{"compound": "step RhH(CO)4* + H* → Rh(CO)4* + H2* on Rh(111) with a preadsorbed H coverage of 9.9 nm⁻²", "system": "supercell area of 1.01 nm²", "method": "RPBE//rev-vdW-DF2", "remark": "an adsorbed state may be short-lived; it may split as it lands; the path may rise further; only an estimate, as no saddle converged", "activation barrier from the separately adsorbed reactants [eV]": 0.58}
{"compound": "reaction IrCp(CO)2* + H* → Ir(CO)2* + CpH* on Ir(100)", "method": "optB88-vdW//rev-vdW-DF2", "remark": "the same calculation in rev-vdW-DF2 missed its lab check; an adsorbate's ring lies on the surface, and has nearly left its metal; the path may rise further; only an estimate, as no saddle converged", "activation barrier from the separately adsorbed reactants [eV]": 1.14}